DFT results

Q: What does DFT (r2SCAN) give for SnPbK2GeS4 [Cm]?
A: The density ρ is 4.131 g/cc, the mean NN distance is 2.677 angstrom, the cell length a is 16.98 angstrom, the lattice constant b is 3.953 angstrom, the cell length c is 8.269 angstrom and the angle between the a and c axes of the conventional cell is 118.8 degrees.

Task: estimate the DFT (PBEsol) result for AlCrTi4N2 [P-6m2].
Answer: density ρ 4.948 g/cc, mean NN distance 2.234 angstrom, cell length a 2.935 angstrom, cell length c 13.43 angstrom and mean Ti-site bond distance (CN = 3) 2.063 angstrom

Task: estimate the DFT (r2SCAN) result for La3CP [Cmcm].
Answer: density ρ 6.149 g/cc, mean NN distance 2.746 angstrom, cell length a 4.013 angstrom, lattice constant b 12.04 angstrom, cell length c 10.28 angstrom and mean La-site bond distance (CN = 2) 2.658 angstrom

Q: What does DFT (r2SCAN) give for Nb4B2TiSe [P-6m2]?
A: The density ρ is 7.059 g/cc, the mean NN distance is 2.395 angstrom, the cell length a is 3.283 angstrom, the cell length c is 13.11 angstrom and the mean Ti-site bond distance (CN = 12) is 3.093 angstrom.

Task: estimate the DFT (PBEsol) result for Co5Mg2O7 [Imm2].
Answer: density ρ 4.866 g/cc, mean NN distance 1.912 angstrom, cell length a 3.198 angstrom, lattice constant b 22.22 angstrom, cell length c 4.372 angstrom and mean Co-site bond distance (CN = 4) 1.942 angstrom

Q: What does r²SCAN+D3(BJ) give for C7H3F2Sb [P21/m]?
A: The density ρ is 2.416 g/cc, the mean NN distance is 1.292 angstrom, the cell length a is 3.371 angstrom, the lattice constant b is 7.544 angstrom, the cell length c is 13.37 angstrom and the angle between the a and c axes of the conventional cell is 93.74 degrees.

Q: What does DFT (r2SCAN) give for LuTe [P63/mmc]?
A: The density ρ is 9.174 g/cc, the mean NN distance is 2.996 angstrom, the cell length a is 4.181 angstrom, the cell length c is 14.47 angstrom and the mean Lu-site bond distance (CN = 6) is 3.017 angstrom.

Experimentally, Co2N (Pnnm) has a density of 7.66 g/cm³ (X-ray density).
Task: estimate the DFT (r2SCAN) result for Co2N [P-31m].
Answer: density ρ 8.223 g/cc, mean NN distance 1.882 angstrom, cell length a 4.675 angstrom, cell length c 4.221 angstrom and shortest interatomic distance involving Co 1.882 angstrom

Q: What does DFT (PBEsol) give for ZnLaCd4 [Pmma]?
A: The density ρ is 8.120 g/cc, the mean NN distance is 2.802 angstrom, the cell length a is 7.851 angstrom, the lattice constant b is 4.448 angstrom, the cell length c is 7.659 angstrom and the mean first-shell distance ⟨R⟩ for the Cd site is 3.142 angstrom.

Q: What does r²SCAN+rVV10 give for In6Sn3Te11Se [Cm]?
A: The density ρ is 6.419 g/cc, the mean NN distance is 2.932 angstrom, the cell length a is 7.415 angstrom, the lattice constant b is 12.85 angstrom, the cell length c is 13.95 angstrom and the angle between the a and c axes of the conventional cell is 100.2 degrees.

Task: estimate the DFT (r2SCAN) result for TiBiF6 [R-3].
Answer: density ρ 4.975 g/cc, mean NN distance 2.013 angstrom, shortest Bi–X distance (X in the first shell) 2.279 angstrom and longest Bi–X distance (X = first-shell neighbor) 2.279 angstrom

Q: What does hybrid DFT (HSE06) give for HfZrSi2O8 [P-42m]?
A: The density ρ is 6.187 g/cc, the mean NN distance is 1.855 angstrom, the cell length a is 4.656 angstrom, the cell length c is 5.620 angstrom and the mean Si-site bond distance (CN = 4) is 1.789 angstrom.

Q: What does DFT (r2SCAN) give for SnCd2HgS4 [Cmmm]?
A: The density ρ is 6.540 g/cc, the mean NN distance is 2.760 angstrom, the cell length a is 7.827 angstrom, the lattice constant b is 11.08 angstrom, the cell length c is 3.936 angstrom and the mean Cd-site bond distance (CN = 6) is 2.774 angstrom.

Task: estimate the DFT (PBEsol) result for ErZrCo2 [Fm-3m] (+1.5% biaxial strain in the (110) plane).
Answer: density ρ 9.500 g/cc, mean NN distance 2.744 angstrom, shortest Co–X distance (X in the first shell) 2.741 angstrom, longest Co–X distance (X = first-shell neighbor) 2.810 angstrom and strain along the (110) plane normal -1.461 %

Task: estimate the r²SCAN+D3(BJ) result for V2ZrSe6 [P-31m].
Answer: density ρ 5.646 g/cc, mean NN distance 2.535 angstrom, cell length a 6.139 angstrom, cell length c 6.011 angstrom and mean V-site bond distance (CN = 6) 2.521 angstrom

Task: estimate the DFT (PBEsol) result for ScGaO3 [P63/mmc].
Answer: density ρ 4.669 g/cc, mean NN distance 2.035 angstrom, cell length a 3.304 angstrom, cell length c 12.24 angstrom and mean Ga-site bond distance (CN = 6) 2.119 angstrom

Q: What does DFT (PBEsol) give for Sm3LaN4 [Pm-3m] (-3.6% strain applied along the [110] axis)?
A: The density ρ is 8.479 g/cc, the mean NN distance is 2.495 angstrom, the shortest Sm–X distance (X in the first shell) is 2.495 angstrom, the longest Sm–X distance (X = first-shell neighbor) is 2.544 angstrom and the mean transverse normal strain is 0.945 %.

Task: estimate the DFT (r2SCAN) result for PbIn2C [P6_3/mmc].
Answer: density ρ 8.886 g/cc, mean NN distance 2.621 angstrom, cell length a 3.554 angstrom, cell length c 15.34 angstrom and mean Pb-site bond distance (CN = 12) 3.439 angstrom

Task: estimate the DFT (r2SCAN) result for Mn4HfSc5 [P4/mmm].
Answer: density ρ 5.098 g/cc, mean NN distance 2.952 angstrom, cell length a 3.372 angstrom, cell length c 17.85 angstrom and mean Mn-site bond distance (CN = 8) 2.932 angstrom

Experiment gives Cl2 (solid, Cmce) a density of 2030 kg/m³ (solid at low temperature).
Q: What does rev-vdW-DF2 give for Cl [I4/mmm]?
A: The density ρ is 2.618 g/cc, the mean NN distance is 2.612 angstrom, the cell length a is 2.612 angstrom and the mean Cl-site bond distance (CN = 4) is 2.612 angstrom.

Task: estimate the DFT (PBEsol) result for SnCd2Pb2Se5 [P1].
Answer: density ρ 7.494 g/cc and mean NN distance 2.874 angstrom

Task: estimate the DFT (r2SCAN) result for In3PdIrHf3 [P-6].
Answer: density ρ 12.29 g/cc, mean NN distance 2.796 angstrom, cell length a 7.427 angstrom, cell length c 3.332 angstrom and mean Hf-site bond distance (CN = 12) 3.054 angstrom

Task: estimate the DFT (r2SCAN) result for Al3Co2Mo [P4/mmm].
Answer: density ρ 6.512 g/cc, mean NN distance 2.486 angstrom, cell length a 2.782 angstrom, cell length c 9.709 angstrom and mean Mo-site bond distance (CN = 12) 2.790 angstrom

Q: What does DFT (r2SCAN) give for HgCu2SiSSe3 [Cm]?
A: The density ρ is 5.983 g/cc, the mean NN distance is 2.302 angstrom, the cell length a is 8.031 angstrom, the lattice constant b is 8.056 angstrom, the cell length c is 6.670 angstrom and the angle between the a and c axes of the conventional cell is 126.5 degrees.